First-principles data

orthorhombic Pd2CoSi6 in Immm, on the lattice of CoNi2Si6; PBE; DOS at EF 0.122 states/eV per atom
monoclinic NbTa5 in P2/m, +2.4% uniaxial strain along [001], other dimensions held; PBEsol; DOS at EF 1.292 states/eV per atom; strain energy Es 9.071 meV/atom; uniaxial stress (+ tensile, − compressive) 6.635 GPa